Computed values

ordered K0.5Na0.5Bi in P4/mmm, #123 was studied in r2SCAN+rVV10, where its average volume per atom equals 30 Å³ per atom.
Y3Os8B6 in Fmmm, #69 was studied in r2SCAN+rVV10, where its average volume per atom equals 13 Å³ per atom.